Simulation summary

Formula & Symmetry & Case & Method & Remark & CBM effective mass [mₑ] \\
\hline
Rb$_2$ZrCl$_4$Br$_2$ & C2/m & - & optPBE-vdW & doubtful & 2.23 \\
Al$_2$BP$_2$As & I$\bar{4}$m2 & - & DFT (r2SCAN) & - & 0.34 \\
ordered Hf$_{0.25}$Zr$_{0.75}$S$_2$ & P2/m & isolated sheet, 1L & GLLB-SC & doubtful & 0.53 \\
SiC$_3$O$_8$ & C2 & - & mTASK & - & 2.19 \\
AlGaPbBr$_6$ & R3 & - & r2SCAN+D3(BJ) & - & 2.03 \\
Sr3SiCl2 & Immm & - & DFT (r2SCAN) & doubtful: the gap is so narrow that the bands may be inverted & 0.33 \\
SnSiGe2Se8 & C2 & - & GLLB-SC & doubtful & 0.40 \\
NbV$_3$O$_{10}$ & P1 & - & LDA+U & - & 1.73 \\
KAs2 & C2/m & - & TM & - & 0.18 \\
YAgSSe & P2$_1$ & - & optPBE-vdW & - & 0.34 \\
CuI & P-3m1 & sheet, 2 layers & rVV10 & - & 0.27 \\
SrPtTeO$_6$ & P312 & - & DFT-LDA & - & 2.52 \\
BaSrSnO$_4$ & Cmcm & - & DFT (PBEsol) & - & 0.36 \\
double perovskite Ca$_2$AlNbO$_6$ & - & - & DFT (r2SCAN) & - & 1.47 \\
Sn$_2$GeBr$_6$ & P$\bar{3}$1m & - & r2SCAN+rVV10 & - & 0.38 \\
YLuGe$_2$O$_7$ & C2 & - & DFT (PBEsol) & - & 0.42 \\